| Crystal | Case | Method | Nearest-neighbour distance dNN of Zr (neighbour: O), charge +1 [angstrom] | off-center distance of the Zr dopant, charge state +1 [angstrom] | Nearest-neighbour distance dNN of Zr (neighbour: O), charge 0 [angstrom] | off-center distance of the Zr dopant, charge state 0 [angstrom] | Nearest-neighbour distance dNN of Zr (neighbour: O), charge -1 [angstrom] | off-center distance of the Zr dopant, charge state -1 [angstrom] |
|---|---|---|---|---|---|---|---|---|
| rhombohedral LaAlO3 | zirconium atom occupying a lanthanum lattice site | HSE06 | 2.23 | 0.32 | 2.24 | 0.63 | 2.24 | 0.74 |